Simulation summary

r2SCAN+rVV10 run on HfZrSe3Te (Pm) finished: formation energy = -1.4 eV/atom
vdW-DF-C09 run on Ti3NbCu2 (No. 123), +1.2% isotropic strain within the (100) plane finished: density of states within about 0.2 eV of the Fermi level = 1.448 states/eV per atom
DFT (r2SCAN) run on Hg2Cd5S7 (No. 119) finished: lowest optical phonon at the zone centre (negative if imaginary) = 20.51 cm⁻¹
hybrid DFT (HSE06) run on Zr2WSi2 (No. 127) finished: calculated band gap = 0.0 eV
DFT (r2SCAN) run on Sc4CoPt2Pd (No. 166) finished: calculated band gap = 0.0 eV
DFT (PBEsol) run on Li6PO5Br (No. 216) finished: bulk modulus = 64 GPa
TASK run on Co3P4 (No. 71) finished: density of states within about 0.2 eV of the Fermi level = 0.590 states/eV per atom
r2SCAN+D3(BJ) run on carbon diselenide (No. 136) (remark: doubtful) finished: hole mass (harmonic mean over directions) = 1.171 m_e
HSE06+BSE run on LaFCl2 (R3m) (remark: doubtful) finished: binding energy of the lowest direct exciton = 1.419 eV, energy of the lowest bright exciton = 4.729 eV, refractive index at 589 nm with excitons = 1.879
DFT (PBEsol) run on CsScTe2 (P63/mmc) (remark: doubtful) finished: mean electronic relative permittivity = 8.537, long-wavelength refractive index (mean over directions) = 2.922
hybrid DFT (HSE06) run on Ni5Al6 (No. 71), +2% isotropic strain within the (001) plane finished: calculated band gap = 0.0 eV
mBJ run on Li8Se3SO16 (No. 3) finished: median energy of the optical transitions = 13.99 eV